amorphous In-Zn-O with In:Zn = 5:1, O atom (bonded to 2 In and 2 Zn; 2.60 Å from the defect) at an O vacancy holding one H (charge +1; as H on metal; the missing O was bonded to 3 In and 1 Zn; nearest metals In at 1.8 Å, In at 2.0 Å, Zn at 2.2 Å, In at 2.4 Å and In at 3.4 Å) | r2SCAN (remark: such values missed their lab check; a learned potential made the glass; includes a lasting rearrangement of the glass) | ¹⁷O quadrupolar coupling constant C_Q -2.44 MHz | η_Q 0.20
amorphous In-Zn-O with In:Zn = 2:1, O atom (bonded to 4 In and 1 Zn; to 3 In and 1 Zn without the defect; 3.74 Å from the defect) at an O vacancy (charge +2; the missing O was bonded to 3 In; nearest metals In at 2.4 Å, In at 2.5 Å, Zn at 2.8 Å, In at 3.2 Å and In at 3.4 Å) | LAK on r2SCAN geometries (remark: such values missed their lab check; a learned potential made the glass; the sign means little, as η is near 1) | ¹⁷O quadrupolar coupling constant C_Q -1.36 MHz
amorphous multicomponent oxide with In, Ga and Zn cations in a mole ratio of 2:1:3, O atom (bonded to 1 Ga and 2 Zn; 2.97 Å from the defect) at an O vacancy holding one H (charge -1; as H on metal; the missing O was bonded to 2 In and 2 Zn; nearest metals Zn at 1.8 Å, Zn at 1.9 Å, In at 2.4 Å, In at 3.1 Å and Zn at 3.5 Å) | LAK on r2SCAN geometries (remark: such values missed their lab check; a learned potential made the glass; the structure isn't a minimum in HSE06; it may ionize in a larger cell; metals trap two of the electrons, and in HSE06 such forms are almost never as stable as charge +1) | ¹⁷O quadrupolar coupling constant C_Q 4.59 MHz
amorphous multicomponent oxide with In, Ga and Zn cations in a mole ratio of 1:4:1, O atom (bonded to 3 Ga and 1 Zn; 2.35 Å from the defect) at interstitial H (charge -1; as H on metal; nearest metals In at 1.8 Å, Ga at 2.2 Å, Ga at 2.5 Å, Ga at 2.7 Å and In at 2.8 Å) | LAK on r2SCAN geometries (remark: such values missed their lab check; a learned potential made the glass; usually not the lowest form at this charge; includes a lasting rearrangement of the glass) | ¹⁷O quadrupolar coupling constant C_Q -3.92 MHz
amorphous multicomponent oxide with In, Ga and Zn cations in a mole ratio of 4:1:1, O atom (bonded to 3 In at 2.05 to 2.06 Å), defect-free, quenched sample 5 | LAK on r2SCAN geometries (remark: such values missed their lab check; a learned potential made the glass) | ¹⁷O quadrupolar coupling constant C_Q 4.79 MHz
amorphous Ga-Zn-O with Ga:Zn = 1:5, O atom (bonded to 4 Zn; 3.81 Å from the defect) at interstitial H (charge -1; as a hydroxyl; nearest metals Zn at 2.3 Å, Zn at 2.5 Å, Zn at 2.8 Å, Zn at 3.0 Å and Zn at 3.4 Å) | r2SCAN (remark: such values missed their lab check; a learned potential made the glass; metals trap two of the electrons, and in HSE06 such forms are almost never as stable as charge +1; includes a lasting rearrangement of the glass) | ¹⁷O quadrupolar coupling constant C_Q 5.18 MHz | η_Q 0.22
InGaZnO₄ in a low-density amorphous state at 5.53 g/cm³, O atom (bonded to 3 In; 2.94 Å from the defect) at an O vacancy with one H 3.2 Å away (charge -1; as H on metal; the missing O was bonded to 3 In and 1 Ga; the metals nearest to the vacant site are Zn at 1.4 Å, In at 1.8 Å, In at 2.3 Å, Ga at 3.0 Å and Ga at 3.5 Å) | r2SCAN (remark: such values missed their lab check; a learned potential made the glass; metals trap two of the electrons, and in HSE06 such forms are almost never as stable as charge +1; includes a lasting rearrangement of the glass) | ¹⁷O quadrupolar coupling constant C_Q 5.13 MHz | η_Q 0.63
amorphous In-Ga-Zn oxide (In:Ga:Zn = 1:1:2), O atom (bonded to 3 In and 1 Zn; 2.89 Å from the defect) at interstitial H (charge -1; as a hydroxyl; nearest metals Zn at 2.4 Å, In at 2.6 Å, In at 2.7 Å, Ga at 2.9 Å and Zn at 2.9 Å) | r2SCAN (remark: such values missed their lab check; a learned potential made the glass; it may ionize in a larger cell; metals trap two of the electrons, and in HSE06 such forms are almost never as stable as charge +1; includes a lasting rearrangement of the glass) | ¹⁷O quadrupolar coupling constant C_Q -2.08 MHz | η_Q 0.36
amorphous Ga-Zn oxide (Ga:Zn = 2:1), O atom (bonded to 2 Ga and 1 Zn; 2.89 Å from the defect) at an O vacancy (charge +2; the missing O was bonded to 3 Ga; nearest metals Ga at 2.1 Å, Ga at 2.1 Å, Ga at 2.6 Å, Ga at 2.8 Å and Zn at 2.9 Å) | r2SCAN (remark: such values missed their lab check; a learned potential made the glass) | ¹⁷O quadrupolar coupling constant C_Q 5.83 MHz | η_Q 0.32
amorphous In-Ga-Zn oxide (In:Ga:Zn = 2:3:1), O atom (bonded to 2 In and 2 Ga; to 1 In and 2 Ga without the defect; 3.68 Å from the defect) at an O vacancy (charge +2; the missing O was bonded to 2 Ga and 1 Zn; nearest metals Ga at 2.0 Å, Zn at 2.1 Å, Zn at 2.7 Å, Ga at 3.2 Å and Ga at 3.2 Å) | r2SCAN (remark: such values missed their lab check; a learned potential made the glass; includes a lasting rearrangement of the glass) | ¹⁷O quadrupolar coupling constant C_Q -3.06 MHz | η_Q 0.53
amorphous Ga2O3, O atom (bonded to 3 Ga; 3.32 Å from the defect) at an O vacancy (charge +2; the missing O was bonded to 3 Ga; nearest metals Ga at 2.4 Å, Ga at 2.5 Å, Ga at 2.7 Å, Ga at 3.1 Å and Ga at 3.7 Å) | LAK on r2SCAN geometries (remark: such values missed their lab check; a learned potential made the glass; includes a lasting rearrangement of the glass) | ¹⁷O quadrupolar coupling constant C_Q 6.23 MHz
amorphous In-Ga-O with In:Ga = 1:5, O atom (bonded to 1 In and 2 Ga at 1.83 to 2.13 Å), defect-free, quenched sample 6 | r2SCAN with semicore states (remark: such values missed their lab check; a learned potential made the glass) | ¹⁷O quadrupolar coupling constant C_Q 6.13 MHz
amorphous In-Ga-Zn oxide (In:Ga:Zn = 3:2:1), O atom (bonded to 4 In; 3.67 Å from the defect) at interstitial H (charge +1; as a hydroxyl; nearest metals Ga at 2.3 Å, Zn at 2.5 Å, Ga at 2.7 Å, In at 2.7 Å and Ga at 3.0 Å) | HSE06 on r2SCAN geometries (remark: such values missed their lab check; a learned potential made the glass) | ¹⁷O quadrupolar coupling constant C_Q 4.29 MHz
amorphous Ga-Zn oxide (Ga:Zn = 1:2), O atom (bonded to 1 Ga and 2 Zn; 3.33 Å from the defect) at an O vacancy (charge +2; the missing O was bonded to 2 Ga and 1 Zn; nearest metals Zn at 2.8 Å, Ga at 2.9 Å, Ga at 3.0 Å, Zn at 3.0 Å and Ga at 3.3 Å) | r2SCAN (remark: such values missed their lab check; a learned potential made the glass; includes a lasting rearrangement of the glass) | ¹⁷O quadrupolar coupling constant C_Q 3.37 MHz | η_Q 0.42
amorphous Ga-Zn oxide (Ga:Zn = 5:1), O atom (bonded to 2 Ga and 1 Zn; 3.94 Å from the defect) at interstitial H (charge -1; as a hydroxyl; nearest metals Ga at 2.4 Å, Ga at 2.6 Å, Ga at 2.7 Å, Zn at 3.0 Å and Ga at 3.2 Å) | r2SCAN (remark: such values missed their lab check; a learned potential made the glass; metals trap two of the electrons) | ¹⁷O quadrupolar coupling constant C_Q 4.42 MHz | η_Q 0.31
amorphous In-Ga-O with In:Ga = 3:1, O atom (bonded to 4 In; 2.76 Å from the defect) (the higher in coupling of 2 such) at an O vacancy holding one H (charge +1; as H on metal; the missing O was bonded to 4 In; nearest metals In at 2.0 Å, In at 2.2 Å, In at 2.4 Å, In at 2.6 Å and In at 3.3 Å) | HSE06 on r2SCAN geometries (remark: such values missed their lab check; a learned potential made the glass) | ¹⁷O quadrupolar coupling constant C_Q 3.77 MHz
amorphous In-Zn-O with In:Zn = 1:2, O atom (bonded to 1 In and 3 Zn; 3.96 Å from the defect) at interstitial H (charge -1; as a hydroxyl; nearest metals Zn at 2.3 Å, Zn at 2.4 Å, In at 2.8 Å, Zn at 3.0 Å and In at 3.0 Å) | HSE06 on r2SCAN geometries (remark: such values missed their lab check; a learned potential made the glass; it may ionize in a larger cell; metals trap two of the electrons, and in HSE06 such forms are almost never as stable as charge +1) | ¹⁷O quadrupolar coupling constant C_Q -1.46 MHz
amorphous Ga-Zn-O with Ga:Zn = 1:1, O atom (bonded to 2 Ga and 2 Zn; 3.91 Å from the defect) at interstitial H (charge +1; as a hydroxyl; nearest metals Zn at 2.4 Å, Zn at 2.4 Å, Zn at 2.6 Å, Ga at 2.7 Å and Zn at 2.7 Å) | r2SCAN (remark: such values missed their lab check; a learned potential made the glass; includes a lasting rearrangement of the glass) | ¹⁷O quadrupolar coupling constant C_Q -3.06 MHz | η_Q 0.23
amorphous multicomponent oxide with In, Ga and Zn cations in a mole ratio of 1:3:2, O atom (bonded to 3 In and 1 Zn at 1.90 to 2.47 Å), defect-free, quenched sample 6 | LAK on r2SCAN geometries (remark: such values missed their lab check; a learned potential made the glass) | ¹⁷O quadrupolar coupling constant C_Q -2.14 MHz
amorphous In-Ga-O with In:Ga = 2:1, O atom (bonded to 2 In and 1 Ga at 1.87 to 2.12 Å), defect-free, quenched sample 3 | LAK on r2SCAN geometries (remark: such values missed their lab check; a learned potential made the glass) | ¹⁷O quadrupolar coupling constant C_Q 4.50 MHz
amorphous multicomponent oxide with In, Ga and Zn cations in a mole ratio of 10:1:1, O atom (bonded to 4 In at 2.07 to 2.28 Å), defect-free, quenched sample 7 | LAK on r2SCAN geometries (remark: such values missed their lab check; a learned potential made the glass) | ¹⁷O quadrupolar coupling constant C_Q -2.24 MHz
amorphous multicomponent oxide with In, Ga and Zn cations in a mole ratio of 2:1:2, O atom (bonded to 1 In and 2 Ga; 3.89 Å from the defect) at interstitial H (charge +1; as a hydroxyl; nearest metals Zn at 2.5 Å, Zn at 2.5 Å, Ga at 2.5 Å, In at 2.7 Å and In at 3.2 Å) | r2SCAN (remark: such values missed their lab check; a learned potential made the glass) | ¹⁷O quadrupolar coupling constant C_Q 5.63 MHz | η_Q 0.25
amorphous multicomponent oxide with In, Ga and Zn cations in a mole ratio of 3:1:1, O atom (bonded to 3 In and 1 Zn at 2.02 to 2.15 Å), defect-free, quenched sample 6 | LAK on r2SCAN geometries (remark: such values missed their lab check; a learned potential made the glass) | ¹⁷O quadrupolar coupling constant C_Q -1.58 MHz
amorphous multicomponent oxide with In, Ga and Zn cations in a mole ratio of 2:1:1, O atom (bonded to 2 In, 1 Ga and 1 Zn; 2.87 Å from the defect) at an O vacancy holding one H (charge -1; as H on metal; the missing O was bonded to 3 In and 1 Zn; nearest metals In at 1.8 Å, In at 2.1 Å, Zn at 2.2 Å, In at 2.3 Å and Ga at 3.2 Å) | HSE06 on r2SCAN geometries (remark: such values missed their lab check; a learned potential made the glass; it may ionize in a larger cell; metals trap two of the electrons, and in HSE06 such forms are almost never as stable as charge +1) | ¹⁷O quadrupolar coupling constant C_Q -3.64 MHz
amorphous In-Ga-O with In:Ga = 1:1, O atom (bonded to 1 In and 2 Ga; 3.35 Å from the defect) at interstitial H (charge +1; as a hydroxyl; nearest metals Ga at 2.3 Å, Ga at 2.4 Å, Ga at 2.7 Å, Ga at 2.8 Å and In at 2.9 Å) | LAK on r2SCAN geometries (remark: such values missed their lab check; a learned potential made the glass) | ¹⁷O quadrupolar coupling constant C_Q 5.16 MHz
amorphous In-Zn-O with In:Zn = 1:5, O atom (bonded to 4 Zn; 3.26 Å from the defect) at an O vacancy holding one H (charge +1; as H on metal; the missing O was bonded to 4 Zn; nearest metals Zn at 1.9 Å, Zn at 2.0 Å, Zn at 2.1 Å, Zn at 3.1 Å and Zn at 3.1 Å) | HSE06 on r2SCAN geometries (remark: such values missed their lab check; a learned potential made the glass) | ¹⁷O quadrupolar coupling constant C_Q -1.37 MHz
In₂O₃ in the amorphous phase, O atom (bonded to 3 In; 2.57 Å from the defect) at interstitial H (charge -1; as H on metal; nearest metals In at 1.9 Å, In at 2.0 Å, In at 2.8 Å, In at 3.0 Å and In at 3.3 Å) | HSE06 on r2SCAN geometries (remark: such values missed their lab check; a learned potential made the glass; usually not the lowest form at this charge) | ¹⁷O quadrupolar coupling constant C_Q 4.36 MHz
amorphous In-Ga-O with In:Ga = 1:2, O atom (bonded to 1 In and 3 Ga at 1.94 to 2.29 Å), defect-free, quenched sample 3 | LAK on r2SCAN geometries (remark: such values missed their lab check; a learned potential made the glass) | ¹⁷O quadrupolar coupling constant C_Q 3.01 MHz